Computed values

- 4H-silicon carbide, iridium on the silicon site, 4H polytype, charge -2, spin 3/2, on the hexagonal site of Si, about C3v symmetry, nucleus: C with 4 Si at 1.88 to 1.90 Å, 4.77 Å from the atom with the most spin, mean of 3 alike: PBEsol on HSE06 geometries carbon-13 contact hyperfine coupling 6.91 MHz, b(¹³C) (where A∥ = a + 2b) 0.79 MHz, Voronoi spin population of the atom 0.024 electrons